DFT results

Task: estimate the r²SCAN result for K₄NaBa (P4mm).
Answer: smallest principal value of the plasma frequency tensor 2.47 eV, maximum plasma frequency over all directions 2.95 eV, plasma frequency along the a axis 2.47 eV, b-axis plasma frequency 2.47 eV, c-axis plasma energy ħω_p 2.95 eV and r.m.s. velocity on the Fermi surface 4.65 10⁵ m/s

Q: What does HSE give for BaSn₃S₄ (Pm)?
A: The theoretical VBM–CBM gap is 1.3 eV.

Task: estimate the r2SCAN+rVV10 result for Pd₂HfS₆ (P3m1).
Answer: formation energy from the elements -0.8 eV/atom

Task: estimate the r²SCAN result for Mn₂Ge (Pnma).
Answer: volume 15 Å3/atom

Task: estimate the r²SCAN result for Rh₂VO₆ (P4₂/mnm).
Answer: volumetric mass density 6.41 g/cc, decomposition energy (negative if stable) 24 meV/atom, cohesive energy (E_coh) 5.15 eV/atom and DOS(EF) 0.28 per eV per atom

Task: estimate the r2SCAN+U result for FeAsO₄ (I4₁md).
Answer: net magnetic moment μ 0.0 μB/atom

Task: estimate the r2SCAN+rVV10 result for Rb₂MgI₂Cl₂ (I4/mmm).
Answer: formation energy from the elements -1.9 eV/atom

Q: What does HSE give for ErCl₃ (C2/m) (remark: 4f levels left out)?
A: The theoretical VBM–CBM gap is 6.2 eV.